{"formula": "solid Pd(C8H12NO4)2 (C8H12NO4 has SMILES CCC(=N)C(C(=O)OC)=C([O-])OC)", "case": "molecular crystal, space group P21/c, 4 formula units per primitive cell", "xc": "PBE0-D4//rev-vdW-DF2", "remark": "the same calculation in rev-vdW-DF2 missed its lab check on differences between like compounds", "ΔE_sub (static, no vibrations) [kJ/mol]": 178.9, "subl. enthalpy (298 K, ΔE_static − 2RT approximation) [kJ/mol]": 174.0, "D4 dispersion correction to the static sublimation energy [kJ/mol]": 167.1}